First-principles data

With DFT (PBE), we obtain for 2H-AgGaO₂ [P6₃/mmc] (-1.2% biaxial strain in the (0001) plane) (remark: doubtful) a harmonic mean of the directional hole effective masses of 1.357 m_0.